First-principles data

[HISS] Fe₂La₂CSi₂ in C2/m: DOS near E_F (about ±0.4 eV) = 0.284 states/eV per atom
[DFT (LDA)] InZr₃B in Pm3̄m, neutral vacancy on the B sublattice, 35-atom cell: DOS near E_F (about ±0.4 eV) = 0.736 states/eV per atom